formula & symmetry & case & functional & ΔE_sub [eV] \\
\hline
Sr₃AlO & Pm3̄m & Cl atom occupying an O lattice site, 1/8 substitution & MACE-MPA-0 (machine-learned potential) & 3.0 \\